Simulation summary

Formula & Symmetry & Case & Theory & Work function Φ [eV] \\
\hline
Mn$_{6}$Mg$_{4}$RbO$_{15}$(100) surface & Im-3m, cubic & RbMn$_{4}$O$_{7}$-terminated, with 4 O beneath & r2SCAN & 4.4 \\
IrBaP(110) surface & P2$_{1}$3, cubic & Ba-terminated, with IrBaP beneath & r2SCAN & 1.8 \\
CsCl-type TlTm(100) surface & - & terminated by half a plane of Tm, with Tl beneath & r2SCAN & 2.9 \\
Zr2Ir & I4/mcm & (110) surface, ending in 2 Zr over Zr & r2SCAN & 3.4 \\